| Crystal | Space group | Method | E_f [eV/atom] |
|---|---|---|---|
| Al5Ga2 | R-3m | PET-OMAD-S (machine-learned potential) | 0.01 |